{"formula": "a-SiCN:H with 21 at.% H (modeled as Si46N32C26H28)", "case": "reaction Si-N + HCl → Si-Cl + H-N of one molecule with one Si-N bond, one representative bond, length 1.73 Å, reacting Si center with 2 N and 2 C neighbors, departing N with 3 Si at 121° and 122° relative to the bond", "xc": "transition-state theory on r2SCAN+rVV10", "remark": "not checked against measurements; the glass is a bond-switching model; the attacked bond doesn't fully break; no tunnelling or back reaction", "log₁₀ A (pre-exponential factor A in s⁻¹, with zero-point correction, 25 °C)": 14.2, "log₁₀ A (pre-exponential factor A in s⁻¹, with zero-point correction, 400 °C)": 13.4, "log₁₀ A (pre-exponential factor A in s⁻¹, with zero-point correction, 900 °C)": 13.2}
{"formula": "reaction Ni(cyclo[CCHCHCHCH])(NO)* → Ni(NO)* + cyclo[CCHCHCHCH]* on Ni/Si-terminated NiSi(010) (axes b < a < c)", "xc": "rev-vdW-DF2", "remark": "this method missed its lab check; an adsorbate's ring lies on the surface, and has nearly left its metal", "forward activation barrier from the adsorbed reactant [eV]": 0.11}
{"formula": "AlP (space group F-43m) doped with 7.6×10²⁰ cm⁻³ Cd occupying 3.12% of the Al sublattice", "case": "neutral dopants on a regular lattice, r2SCAN cell of the dopant-free crystal, SOC off", "xc": "HSE06 on r2SCAN geometries", "remark": "not checked against measurements", "energy of the lowest VBM-derived level in the doped crystal relative to the undoped VBM [eV]": -0.376, "spectral weight (SW) of the lowest of the levels split from the top of the valence band [%]": 21, "doping-induced shift of the second-lowest VBM-derived level [eV]": 0.186, "spectral weight of the second-lowest sublevel of the split valence band edge [%]": 77}
{"formula": "amorphous indium zinc oxide (1:1 In:Zn) with one O replaced by Cl", "xc": "HSE06 (relaxed in HSE06)", "remark": "a learned potential made the glass; not checked against measurements; some sites trap no further electrons; some of its traps are shallow in r2SCAN, and may ionise in a larger cell", "σ of ε(+1/-1) over sites [eV]": 0.25}